Simulation summary

## V2CrFe (Fm-3m)
DFT-PBEsol results
resistivity at 300 K of a square wire 8 nm wide: 33.2 μΩ cm

## CdSc₂C (P4/nmm)
DFT-PBEsol results
resistivity at 300 K of a square wire 8 nm wide: 43.7 μΩ cm